We ran PBEsol on MnFeAl2 (No. 123) and found that its frequency of the lowest Γ-point optical mode (negative values denote imaginary frequencies) is 216.4 cm-1.
When WMoN2 (No. 38) is calculated with r2SCAN, the cell parameter a is 2.858 Å, the lattice constant b is 5.742 Å, the length of lattice vector c is 9.890 Å, the density is 12.59 g/cm3 and the average nearest-neighbor distance is 2.160 Å.